BiIrTe(001) surface (P213), 6.5 Å film / HSE12 / IP 5.10 eV
TlK2Br3(010) surface (Immm), 9.8 Å film / PBEsol / IP 5.49 eV
ordered Sn0.25Si0.75(010) surface (Imm2), 13.2 Å film, hydrogen-capped / r2SCAN / IP 4.42 eV
CmCl3 (P63/m), (0001) surface, 10.3 Å film / r2SCAN / IP 7.15 eV
IrCdRbCl6(11-20) surface (P312), 13.0 Å film / PBEsol / IP 6.11 eV
ZnBaO2(100) surface (Pnma), 14.9 Å film / LDA / IP 3.42 eV
AuScCaTe3(001) surface (P21/m), 9.6 Å film / PBEsol / IP 4.71 eV
NbLi3O4(110) surface (Pmn21), 8.5 Å film / r2SCAN+D3(BJ)-ATM / IP 6.66 eV
GaBN2(11-20) surface (P3m1), 8.6 Å film / r2SCAN / IP 5.35 eV
Ac2MgO4(100) surface (I4/mmm), 7.9 Å film / PBEsol / IP 4.10 eV
Cs2Sb2Al2O7(10-10) surface (P-3m1), 9.9 Å film / HISS / IP 4.91 eV
Ag2NaAsO4(100) surface (I-42m), 9.9 Å film / HSE06 / IP 6.59 eV
1T-CaI2, free-standing 2D crystal, 2 layers / HSE12 / IP 7.63 eV
Bi2Sr2O2Te3(010) surface (C2/m), 4.2 Å film / HSE06 / IP 5.29 eV
Zn2CdSe2Te(11-20) surface (P3m1), 6.3 Å film / r2SCAN+rVV10 / IP 5.78 eV
CuLaCaTe3(110) surface (P21/m), 7.7 Å film / r2SCAN+rVV10 / IP 4.51 eV
ScLuLa2O6(11-20) surface (P3m1), 7.4 Å film / PBEsol / IP 4.22 eV
BiMnCuSe3(010) surface (P21/m), 3.9 Å film / r2SCAN (remark: not the ground state) / IP 5.17 eV
ThNI, free-standing 2D crystal / PBEsol / IP 5.87 eV
CaPS3 (R-3), free-standing 2D crystal, 1 layer / r2SCAN+D3(BJ) / IP 7.13 eV
Sc2Se3(001) surface (Fddd), 11.4 Å film / N12 / IP 5.05 eV
ordered Zr0.5Ti0.5O2(001) surface (C2/m), 14.4 Å film / r2SCAN / IP 6.48 eV
Ga4TeSeS2 (Pm), free-standing 2D crystal, 1 layer / mTASK (remark: doubtful) / IP 5.39 eV
Rb4BeP2 (R-3m), (11-20) surface, 5.7 Å film / PBEsol / IP 1.73 eV